Computed values

Calculations on an O atom (bonded to 1 Ga and 2 Zn; 3.07 Å from the defect) at an O vacancy (charge 0; the missing O was bonded to 3 In and 1 Zn; nearest metals In at 1.7 Å, Zn at 1.7 Å, In at 2.3 Å, In at 2.6 Å and Ga at 3.6 Å) in InGaZnO₄ (amorphous) with r²SCAN (remark: not checked against measurements; a learned potential made the glass; with the core hole its sign may differ) yield an initial-state chemical shift of the O 1s binding energy from its mean in the defect-free film of 0.36 eV and an O 1s binding energy shift in the initial-state approximation, relative to the same atom without the defect of -0.02 eV.